Simulation summary

| compound | system | method | remark | Ga 1s binding energy shift in the initial-state approximation, relative to the Ga mean in the pristine film [eV] | initial-state gallium 1s core-electron binding energy minus that of the same atom without the defect [eV] |
|---|---|---|---|---|---|
| indium gallium oxide (amorphous, 1 In per 5 Ga) | Ga atom (bonded to 5 O; 3.84 Å from the defect) at interstitial H (charge -1; as H on metal; nearest metals Ga at 1.5 Å, Ga at 2.3 Å, Ga at 2.9 Å, Ga at 3.3 Å and In at 3.4 Å) | r²SCAN | not checked against measurements; a learned potential made the glass; usually not the lowest form at this charge; without the cell's charged background, about 0.2 eV higher per unit of positive charge; with the core hole its sign may differ | 0.08 | 0.06 |